DFT results

DFT (PBE) run on CoRu [P4/mmm, tetragonal] (remark: doubtful) finished: mixing enthalpy (reference states: Co and Ru, both in space group Fm-3m) = 107.2 meV/atom